First-principles data

CaRhF7 in Imma; r2SCAN meta-GGA; first-step weight loss due to F2 release: 6.9 %
PbAlF7 in No. 67; r²SCAN+rVV10; first-step weight loss due to F2 release: 5.2 %